Simulation summary

## Ge2PbSi (No. 1)
PBE results
remark: doubtful: it relaxed to a cell whose proportions differ from the given one's by over 8%
density of electronic states g(E) within roughly 0.4 eV on either side of the Fermi level: 0.137 states/eV per atom

## zirconium molybdenum carbide (Zr3MoC4) (No. 12), Sc_Zr (site 2 of 2), 16.7% Sc-doped
PBEsol results
density of electronic states g(E) within roughly 0.4 eV on either side of the Fermi level: 0.294 states/eV per atom

## cubic Laves phase Co2Zr
optB88-vdW results
density of electronic states g(E) within roughly 0.4 eV on either side of the Fermi level: 1.282 states/eV per atom

## intermetallic NiCuAl (No. 156)
r2SCAN+rVV10 results
density of electronic states g(E) within roughly 0.4 eV on either side of the Fermi level: 0.569 states/eV per atom

## intermetallic AgAl (No. 59), -1.2% biaxial strain in the (010) plane
PBE results
density of electronic states g(E) within roughly 0.4 eV on either side of the Fermi level: 0.275 states/eV per atom

## LiRhB2 (P-6m2), C substituting for B, 1 in 12
PBE results
remark: doubtful: the average over energy may be far from the value at the Fermi level itself, and can even change the other way
density of electronic states g(E) within roughly 0.4 eV on either side of the Fermi level: 0.367 states/eV per atom

## L11 CuPt (No. 166), neutral Va_Cu, supercell size: 32 atoms
PBEsol results
density of electronic states g(E) within roughly 0.4 eV on either side of the Fermi level: 0.566 states/eV per atom

## intermetallic RuCuAl4 (No. 97), Cd_Al, 25% Cd-doped
rev-vdW-DF2 results
remark: doubtful: the cells may differ in a second way, such as a distortion that only some of them made, so their differences needn't come from the stated change
density of electronic states g(E) within roughly 0.4 eV on either side of the Fermi level: 0.425 states/eV per atom

## B2CNi2Y (No. 139)
PBE results
density of electronic states g(E) within roughly 0.4 eV on either side of the Fermi level: 0.411 states/eV per atom

## intermetallic Fe4Co (No. 87)
r2SCAN results
density of electronic states g(E) within roughly 0.4 eV on either side of the Fermi level: 0.478 states/eV per atom
electron spin polarization in an energy window around E_F: -44.75 %
highest spin magnetic moment among all atomic sites: 2.808 μ_B

## intermetallic MoIr (No. 187), neutral N_i, supercell size: 36 atoms
PBEsol results
density of electronic states g(E) within roughly 0.4 eV on either side of the Fermi level: 0.739 states/eV per atom

## TbYNi4 (F-43m)
revPBE results
density of electronic states g(E) within roughly 0.4 eV on either side of the Fermi level: 1.474 states/eV per atom
electron spin polarization in an energy window around E_F: -55.57 %
highest spin magnetic moment among all atomic sites: 5.890 μ_B